DFT results

r²SCAN run on Ni3 Si1 Zr2 (space group No. 194) finished: electrons per atom (filled shells, Zr 4d) = 3.2, band centre from the Fermi level (filled shells, Zr 4d) = -2.67 eV, electrons per atom (filled shells, Ni 3d) = 8.8, band centre from the Fermi level (filled shells, Ni 3d) = -2.46 eV, electrons per atom (filled shells, Si 3p) = 3.2, band centre from the Fermi level (filled shells, Si 3p) = -4.07 eV
r²SCAN run on Gd1 O4 Pa1 (space group No. 166) finished: electrons per atom (filled shells, Gd 5d) = 1.1, band centre from the valence band top (filled shells, Gd 5d) = -2.40 eV, electrons per atom (filled shells, Gd 4f) = 7.1, band centre from the valence band top (filled shells, Gd 4f) = -2.05 eV, electrons per atom (filled shells, Pa 6d) = 1.5, band centre from the valence band top (filled shells, Pa 6d) = -3.22 eV